{"formula": "bare Co(0001)", "case": "surface Co atom (bonded to 9 Co, and to Cl and W of the adsorbate; 0.1 Å above the adsorbate-free surface's top heavy atom; one of 4 alike) beside reacted WCl6 (split into Cl4W (on Co) and 2 × Cl (on Co)), coverage 1.19 per nm²", "xc": "PBEsol ΔSCF on r2SCAN+rVV10 geometries", "remark": "its lab check passed, but had no case like this; its calibration, in a metal, may not carry over; other products may be lower; about the mean of a spin-split line", "core-level Co 2p3/2 binding energy (from the Fermi level, calibrated to one measured line) [eV]": 778.14}